gas-phase reaction BeF2 → BeF + F / PBE0-D3(BJ) / R(Be-F_LG) in the reactant, LG = leaving group: 1.378 angstrom / total Wiberg-Mayer bond order to the leaving ligand: 0.34 / inverse compliance constant of the breaking bond: 552 N/m / net Bader charge on the leaving group in the reactant: -0.88 e / electronic dissociation energy to unrelaxed fragments: 677 kJ mol⁻¹